DFT results

trigonal W3MoS6Te2 (P3m1), neutral S vacancy defect (VS) (site 4 of 6), 36-atom simulation cell, with respect to the elemental phases
functional: PBEsol
remark: doubtful: it includes the strain energy of another functional's geometry
formation energy: 3.7 eV

tetragonal In2Ga2AlAs5 (I-4m2), neutral As on the In site (AsIn), 30-atom simulation cell, with respect to the elemental phases
functional: PET-OMat-S (machine-learned potential)
formation energy: 1.5 eV

orthorhombic Ta2Si (Pnma), neutral Si vacancy defect (VSi), silicon-rich, 24 atoms/cell
functional: HSE06
remark: doubtful: it includes the strain energy of another functional's geometry
formation energy: 3.8 eV

Mg2Zn3S2Te3 (Cm), neutral Te vacancy (site 2 of 3), 30-atom cell, from the pure elements
functional: LDA
remark: doubtful: it includes the strain energy of another functional's geometry
formation energy: 2.6 eV

orthorhombic Mg5Rh2Pt (Pbam), neutral Mg vacancy defect (VMg) (13-fold site), 32-atom simulation cell, with respect to the elemental phases
functional: MS-B86bl
remark: doubtful: it includes the strain energy of another functional's geometry
formation energy: 2.4 eV

orthorhombic Cd3ZnS2Se2 (Cmm2), neutral Zn on the Cd site (ZnCd) (site 1 of 2), 32-atom simulation cell, with respect to the elemental phases
functional: PET-MAD-S 1.6 (machine-learned potential)
formation energy: -0.2 eV

tetragonal RbIn4 (I4/mmm), neutral In on the Rb site (InRb), indium-rich, 25 atoms/cell
functional: r2SCAN
formation energy: 0.3 eV

tetragonal SrMgAl3 (I-4m2), neutral Al self-interstitial (Al_i), 45-atom simulation cell, with respect to the elemental phases
functional: PBEsol
remark: doubtful
formation energy: 1.9 eV

tetragonal ZrTa2Ir9 (P4/mmm), neutral Ir vacancy defect (VIr) (site 4 of 4), 24-atom simulation cell, with respect to the elemental phases
functional: r2SCAN+SOC
formation energy: 3.1 eV

trigonal Cd4Zn2S5Se (P3m1), neutral Cd vacancy defect (VCd) (site 4 of 4), 36-atom simulation cell, with respect to the elemental phases
functional: LDA
remark: doubtful: it includes the strain energy of another functional's geometry
formation energy: 4.1 eV

orthorhombic MnWO4 (Cmcm), neutral W self-interstitial (W_i), 36-atom simulation cell, with respect to the elemental phases
functional: r2SCAN
remark: not the ground state
formation energy: 5.2 eV

RuPdGaAl (Pmmm), neutral Ru-on-Al antisite, 32-atom cell, from the pure elements
functional: r2SCAN+rVV10
formation energy: 3.3 eV

AlSnS2 (R-3m), neutral Al vacancy, 28-atom cell, from the pure elements
functional: PBEsol
formation energy: 3.4 eV

tetragonal MgHfPt14 (P4/mmm), neutral Hf on the Pt site (HfPt) (site 1 of 5), 32-atom simulation cell, with respect to the elemental phases
functional: r2SCAN+D3(BJ)-ATM
remark: doubtful: it includes the strain energy of another functional's geometry
formation energy: -4.2 eV

tetragonal SrAgSi (I-4m2), neutral Sr vacancy defect (VSr) (next to 8 Ag and 4 Si), 30-atom simulation cell, with respect to the elemental phases
functional: PET-OMAD-S (machine-learned potential)
formation energy: 2.9 eV

monoclinic CdHg3ZnS5 (Cm), neutral H at an interstitial site (H_i), 30-atom simulation cell, with respect to the elemental phases
functional: PET-OMat-S+D3(BJ) (machine-learned potential)
formation energy: 0.6 eV

Ti3TaGe2Si6 (C222), neutral Ta-on-Ti antisite (next to 4 Ge and 6 Si), 48-atom cell, from the pure elements
functional: r2SCAN
formation energy: 0.4 eV

Sn5Ge7 (P3m1), neutral Ge vacancy (site 7 of 7), 36-atom cell, Sn-rich
functional: PBEsol
formation energy: 1.3 eV

monoclinic ZnN6 (C2), neutral N vacancy defect (VN) (site 8 of 8), zinc-rich, 42 atoms/cell
functional: PBEsol
formation energy: 0.8 eV

Fe3Si (P4/mmm), neutral Fe vacancy (next to 4 Fe and 4 Si), 32-atom cell, Fe-rich
functional: LDA
formation energy: 1.4 eV

orthorhombic Sn4SeTe3 (Cmmm), neutral Se vacancy defect (VSe), 32-atom simulation cell, with respect to the elemental phases
functional: PET-OMat-S (machine-learned potential)
formation energy: 2.1 eV

tetragonal MnCu2Ga (P4/mmm), neutral Cu on the Mn site (CuMn), 32-atom simulation cell, with respect to the elemental phases
functional: r2SCAN
formation energy: 0.3 eV

tetragonal Sr2MgIr3Sb4 (P-4m2), neutral Sb on the Ir site (SbIr) (4-fold site), 30-atom simulation cell, with respect to the elemental phases
functional: rMS-RPBEl
remark: doubtful: it includes the strain energy of another functional's geometry
formation energy: -0.1 eV

tetragonal MnFePt2Ni12 (P4/mmm), neutral Ni vacancy defect (VNi) (next to 2 Fe, 8 Ni and 2 Pt), 32-atom simulation cell, with respect to the elemental phases
functional: SOGGA11
remark: doubtful: it includes the strain energy of another functional's geometry
formation energy: 0.8 eV

SrCaY4S8 (R3m), neutral O interstitial, 28-atom cell, from the pure elements
functional: r2SCAN+rVV10
formation energy: -1.2 eV

rhombohedral Sr3NiIrO6 (R-3c), neutral Ir self-interstitial (Ir_i), 44-atom simulation cell, with respect to the elemental phases
functional: PBEsol
remark: doubtful: the cells may be in different spin or electronic states, so their differences needn't come from the stated change
formation energy: 3.1 eV

monoclinic TaSn3S4Se4 (P2/m), neutral Se vacancy defect (VSe) (next to 1 Sn and 2 Ta), 24-atom simulation cell, with respect to the elemental phases
functional: r2SCAN+D3(BJ)
formation energy: 1.8 eV

monoclinic SnSi5N8 (Pm), neutral Si vacancy defect (VSi) (site 2 of 5), 28-atom simulation cell, with respect to the elemental phases
functional: MACE-MPA-0 (machine-learned potential)
formation energy: 7.3 eV

CaLa6Te8 (I4/mmm), neutral H interstitial, 30-atom cell, from the pure elements
functional: HSE06
remark: doubtful: it includes the strain energy of another functional's geometry
formation energy: 0.0 eV

Rb2AuCl (R-3m), neutral Cl vacancy, 28-atom cell, from the pure elements
functional: r2SCAN+D4
formation energy: 4.7 eV

monoclinic La2YSc (Cm), neutral La vacancy defect (VLa) (site 2 of 2), 36-atom simulation cell, with respect to the elemental phases
functional: OFR2
remark: doubtful: it includes the strain energy of another functional's geometry
formation energy: 1.4 eV

tetragonal SrTeO4 (I41/a), neutral H at an interstitial site (H_i), 24-atom simulation cell, with respect to the elemental phases
functional: HSE06
formation energy: 0.4 eV